LDA predicts that the (010) surface of MgSc2GeO6 in P21/c (10.6 Å film) has an electron affinity χ of 3.50 eV.
r²SCAN predicts that In1 Se4 Ta4 Te4 in F-43m has an average volume per atom of 26.4 Å³/atom.
rev-vdW-DF2 gives a sheet of BiIn2SbTe6 in Cm (1 layer) (remark: doubtful: the gap is so narrow that the bands may be crossed or inverted) a computed smallest direct gap of 0.163 eV.
r²SCAN gives Sn2Pb6Se5S3 in Pm (remark: doubtful: it includes the strain energy of another functional's geometry) an enthalpy of formation of -0.60 eV atom⁻¹.
vdW-DF2 gives As at the Se position (As(Se)) (site 2 of 3) in ordered HfSe₁.₅Te₀.₅ in P3m1 (1 in 12) an electronic density of states near the Fermi level (within about 0.4 eV) of 0.214 states/eV per atom.
GGA-PBE gives the (100) surface of TiBrCl in P4/nmm (4.6 Å film) a computed Eg of 0.30 eV.
GGA-PBEsol gives Se at the Br position (Se(Br)) in a sheet of Br1 Ge2 P1 (1 in 8) an a of 3.715 Å, a unit-cell parameter b of 4.412 Å, a thickness between the outermost atoms of 8.481 Å, a ⟨d⟩ from the doped site to its 2 NNs of 2.451 Å and an areal strain based on area per atom of -0.663 %.
GGA-PBEsol gives Ag2 Mg1 Sc1 in P4/mmm (remark: doubtful: the average over energy may be far from the value at the Fermi level itself, and can even change the other way) an electronic density of states near the Fermi level (within about 0.4 eV) of 0.758 states/eV per atom.
GGA-PBEsol gives a neutral C interstitial in Ga4C3 in R-3m (28-atom cell) a largest displacement magnitude among host-lattice atoms of 0.545 Å.
LDA predicts that a sheet of Sb2SeTe2 in R3m (3 layers) (remark: doubtful) has an electron affinity χ of 5.39 eV.
LDA predicts that the (010) surface of Ni2GeSi in Pmc21 (5.6 Å film) has an E_vac − EF of 4.74 eV.
PBE+D3(BJ) predicts that a sheet of BiSbSe2Te in P2/m (1 layer) has an energy of cleavage of 0.41 J/m^2.